[r2SCAN] tetragonal Mo1 Rh3 Zn2 (space group P4/mmm, No. 123), (110) face, 8.0 Å thin film: DOS within ~0.2 eV of EF = 0.574 states/eV per atom
[r2SCAN] palladium diselenide (PdSe2), (11-20) film, ca. 8 Å thick, outermost palladium exchanged for molybdenum: workfunction = 5.41 eV
[PBEsol] cubic Al1 Mn1 Pt1 Rh1 (space group F-43m, No. 216): lowest zone-center optical phonon frequency (negative if imaginary) = 147.5 cm-1
[HISS] I1 O2 Pb1 Sb1, (110) film, thickness: approx. 11 Å, indexing: ordered cell, substitution: Br for outermost I: computed Eg^dir = 3.674 eV
[r2SCAN] Pt2B (space group P63/mmc), Zr substituting for Pt, 1 in 16: DOS within ~0.4 eV of EF = 0.380 states/eV per atom
[r2SCAN] Hf3PtCu2Zn3 (space group P-62m): atomic volume = 16.2 Å³/atom
[PBEsol] orthorhombic Co1 La3 (space group Pnma, No. 62): DOS within ~0.4 eV of EF = 1.164 states/eV per atom
[LDA] tetragonal Cr4 V5 Zn1 (space group P4/mmm, No. 123), (101) face, 5.7 Å thin film: computed Eg = 0.00 eV
[PBEsol] NbMo2 (space group I4/mmm), (001) surface, 19.1 Å film: workfunction = 3.98 eV
[r2SCAN] orthorhombic ordered Zr0.6Ti0.4N (space group Immm, No. 71), (010) face, 6.7 Å thin film: surface formation energy = 1.47 J/m²
[r2SCAN] trigonal Ge2 La1 Mg1 Pd2 (space group P-3m1, No. 164), (10-10) face, 11.2 Å thin film: surface formation energy = 1.44 J/m²
[r²SCAN+rVV10] Co2FeSi (space group Fm-3m), Zn substituting for Si, 1 in 8: substitutional energy = 0.72 eV
[optB88-vdW] tetragonal Co2 Fe3 Pd1 (space group P4/mmm, No. 123) (remark: doubtful: it includes the strain energy of another functional's geometry): ΔHf = -0.02 eV per atom
[PBEsol] orthorhombic Be1 S2 Zn1 (space group Pmn2_1, No. 31), (010) face, 14.5 Å thin film: surface formation energy = 0.60 J/m²
[MACE-MPA-0 (machine-learned potential)] tetragonal Ge2 Ru2 Zr1 (space group I4/mmm, No. 139): ΔHf = -0.41 eV per atom
[TPSS] triclinic Al3 Ga1 Ge4 O14 (space group P1, No. 1): effective mass of electrons = 0.37 m_e
[PBEsol] orthorhombic B6 Fe5 Ni1 (space group Amm2, No. 38), B-site P (P_B) (site 1 of 4), 1 in every 18 substituted: substitutional energy = 0.61 eV
[HSE12] CdHg4Te5 (space group I-4): computed widest band gap in the vicinity of the Fermi level = 0.477 eV, computed energy gap between occupied and unoccupied states = 0.477 eV [expt.: Hg0.8Cd0.2Te (alloy, F-43m): band gap = 0.16 eV (298 K, optical absorption)]
[PBEsol] ScPt, (110) film, about 14 Å thick, with Ni for the outermost Pt: workfunction = 3.49 eV
[r2SCAN] monoclinic S1 Se1 Sn2 Te2 (space group C2/m, No. 12), neutral Se on the Sn site (Se_Sn) (next to 2 S, 2 Se and 2 Te), relative to the pure elements, supercell of 36 atoms: E_f = 1.90 eV
[r²SCAN+SOC] tetragonal Au1 Pd1 Pt1 Ti1 (space group I-4m2, No. 119), (100) face, 7.9 Å thin film (remark: doubtful: it includes the strain energy of another functional's geometry): surface formation energy = 2.09 J/m²
[HSE06] tetragonal In2 Ir1 Rh1 (space group P4/mmm, No. 123), neutral In on the Rh site (In_Rh), relative to the pure elements, supercell of 32 atoms (remark: doubtful: it includes the strain energy of another functional's geometry): E_f = 2.96 eV
[PBEsol] Mg5Zn3 (space group P63/mcm), Sn substituting for Zn, 1 in 12: substitutional energy = -0.06 eV
[HSE06] triclinic Al5 Ti1 Zn2 (space group P-1, No. 2): DOS within ~0.4 eV of EF = 0.256 states/eV per atom